full-Heusler MnCo₂Si
functional: LDA
remark: doubtful: the average over energy may be far from the value at the Fermi level itself, and can even change the other way
DOS within ~0.2 eV of E_F: 0.372 states/eV per atom
average v_F: 4.376 10⁵ m/s
spin polarization ratio near the Fermi energy: 55.49 %

hafnium selenide (HfSe) (P6₃/mmc)
functional: v2-sregTM
DOS within ~0.2 eV of E_F: 0.264 states/eV per atom
average v_F: 5.262 10⁵ m/s

TiHf2TaSi4 (Pmmm), +0.75% uniaxial strain along [100]
functional: PBEsol
DOS within ~0.2 eV of E_F: 0.519 states/eV per atom
E_strained − E_unstrained: 0.429 meV per atom
applied uniaxial stress (σ > 0 for tension): 1.188 GPa

Ti4NiRh (P4/mmm)
functional: HSE06
remark: doubtful: the average over energy may be far from the value at the Fermi level itself, and can even change the other way
DOS within ~0.2 eV of E_F: 0.434 states/eV per atom

B1 NpTe
functional: OFR2
DOS within ~0.2 eV of E_F: 2.441 states/eV per atom
average v_F: 1.228 10⁵ m/s
spin polarization ratio near the Fermi energy: 80.37 %
largest single-site spin moment (m_max): 4.103 μ_B

Y2Zr2Rh3 (R-3m)
functional: PBEsol
DOS within ~0.2 eV of E_F: 0.688 states/eV per atom

LaRu₂AsP (I4mm)
functional: HSE06
DOS within ~0.2 eV of E_F: 0.349 states/eV per atom

intermetallic Mo₃Au₅ (Pmm2)
functional: r2SCAN
DOS within ~0.2 eV of E_F: 0.448 states/eV per atom

intermetallic Y₃PdIn₅ (P6̄2m), uniaxially strained by -1.5% along [11̄00]
functional: PBEsol
DOS within ~0.2 eV of E_F: 0.304 states/eV per atom
E_strained − E_unstrained: 1.700 meV per atom
applied uniaxial stress (σ > 0 for tension): -1.648 GPa

intermetallic RhNiAgIn₃ (Amm2), -2% (001) biaxial strain
functional: r2SCAN
DOS within ~0.2 eV of E_F: 0.393 states/eV per atom
average of the two in-plane principal stresses (tension taken as positive): -4.273 GPa

intermetallic TiOsFeAl (F4̄3m), +3.6% (001) biaxial strain
functional: PBEsol
DOS within ~0.2 eV of E_F: 0.822 states/eV per atom
average v_F: 2.512 10⁵ m/s
spin polarization ratio near the Fermi energy: -62.08 %
largest single-site spin moment (m_max): 0.927 μ_B
MAE (positive for easy axis): -0.247 meV per atom
MAE per unit volume (positive for easy-axis anisotropy): -2.907 MJ/m³

intermetallic Mn₃Ga₄ (Immm)
functional: mBEEF
DOS within ~0.2 eV of E_F: 0.395 states/eV per atom
spin polarization ratio near the Fermi energy: -19.27 %
largest single-site spin moment (m_max): 3.562 μ_B

potassium lanthanum iron chloride (KLaFeCl₆) (P312), constrained to the KYFeCl₆ lattice
functional: r2SCAN
remark: doubtful: the cells may be in different spin or electronic states, so their differences needn't come from the stated change
DOS within ~0.2 eV of E_F: 0.619 states/eV per atom
spin polarization ratio near the Fermi energy: -100 %

manganese boride (MnB₄) (Immm)
functional: r2SCAN+SOC
DOS within ~0.2 eV of E_F: 0.099 states/eV per atom
largest single-site spin moment (m_max): 0.717 μ_B
highest atom-resolved orbital moment m_L in absolute value: 0.008 μ_B

intermetallic TiNbMo₆ (P4/mmm), under +3% shear between [110] and [001]
functional: r2SCAN
DOS within ~0.2 eV of E_F: 0.579 states/eV per atom
E_strained − E_unstrained: 3.187 meV per atom
τ: 2.043 GPa

hafnium vanadium nitride (HfV₂N) (Cmc2₁), constrained to the HfTi₂N lattice
functional: PBEsol
DOS within ~0.2 eV of E_F: 0.957 states/eV per atom

cobalt indium tin antimonide (Co₄InSn₂Sb) (I4/mmm)
functional: HSE06
DOS within ~0.2 eV of E_F: 0.340 states/eV per atom

molybdenum tungsten germanide (Mo₂WGe₂) (P4/mbm)
functional: PBEsol
DOS within ~0.2 eV of E_F: 0.774 states/eV per atom
Voigt–Reuss–Hill shear modulus: 80.33 GPa
VRH Young's modulus: 216.1 GPa
stiffness matrix element C11: 306.4 GPa
stiffness matrix element C12: 218.7 GPa
stiffness matrix element C13: 181.1 GPa

intermetallic Co₃Pd (P6̄m2)
functional: WC
DOS within ~0.2 eV of E_F: 0.996 states/eV per atom
average v_F: 2.988 10⁵ m/s
spin polarization ratio near the Fermi energy: -66.80 %
largest single-site spin moment (m_max): 1.775 μ_B
MAE (positive for easy axis): 0.099 meV per atom
MAE per unit volume (positive for easy-axis anisotropy): 1.348 MJ/m³

Sr2Cu2Al (R-3m), -2.4% biaxial strain in the (0001) plane
functional: r2SCAN
DOS within ~0.2 eV of E_F: 0.633 states/eV per atom
average of the two in-plane principal stresses (tension taken as positive): -2.983 GPa

intermetallic NdCuSn₃ (I4mm)
functional: PBEsol
remark: not the ground state; doubtful: the run may have ended in a false, metastable or unconverged electronic or spin state
DOS within ~0.2 eV of E_F: 2.011 states/eV per atom
spin polarization ratio near the Fermi energy: 83.37 %

intermetallic MoPtCo (P2₁/m)
functional: AM05
DOS within ~0.2 eV of E_F: 0.883 states/eV per atom
spin polarization ratio near the Fermi energy: -21.93 %
largest single-site spin moment (m_max): 0.609 μ_B

Ag5PdAl (P1), at 8 GPa
functional: LDA
DOS within ~0.2 eV of E_F: 0.296 states/eV per atom

intermetallic Hf₂Mn₃Ir (R3̄m), 120° magnetically ordered state
functional: AM05
DOS within ~0.2 eV of E_F: 1.177 states/eV per atom
largest single-site spin moment (m_max): 1.175 μ_B

intermetallic AgNi (P4/mmm)
functional: LDA
DOS within ~0.2 eV of E_F: 1.499 states/eV per atom
average v_F: 2.399 10⁵ m/s
spin polarization ratio near the Fermi energy: -56.37 %
largest single-site spin moment (m_max): 0.292 μ_B

iridium cobalt nickel germanide (IrCo₂NiGe₄) (Pm)
functional: r2SCAN+rVV10
DOS within ~0.2 eV of E_F: 0.409 states/eV per atom

Sc4SnSbTe2 (P2/m), on the lattice of Sc4SnAsTe2
functional: r2SCAN+D3(BJ)-ATM+SOC
DOS within ~0.2 eV of E_F: 0.308 states/eV per atom

bismuth sulfide (Bi₃S₄) (C2/m)
functional: vdW-DF-cx
DOS within ~0.2 eV of E_F: 0.293 states/eV per atom

Gd2NiZn3 (Pmm2), -0.75% uniaxial strain along [010]
functional: PBEsol
DOS within ~0.2 eV of E_F: 0.814 states/eV per atom
spin polarization ratio near the Fermi energy: 1.57 %
largest single-site spin moment (m_max): 6.846 μ_B
E_strained − E_unstrained: 0.352 meV per atom
applied uniaxial stress (σ > 0 for tension): -0.575 GPa

intermetallic VCr₂ (P2₁/m)
functional: r2SCAN
DOS within ~0.2 eV of E_F: 0.601 states/eV per atom

indium titanium telluride (InTiTe₂) (P4/mmm)
functional: PBEsol
DOS within ~0.2 eV of E_F: 0.978 states/eV per atom
average v_F: 3.528 10⁵ m/s
spin polarization ratio near the Fermi energy: 59.41 %
largest single-site spin moment (m_max): 1.403 μ_B

intermetallic Ru₃AgCu₄ (Cm)
functional: HSE06
DOS within ~0.2 eV of E_F: 0.393 states/eV per atom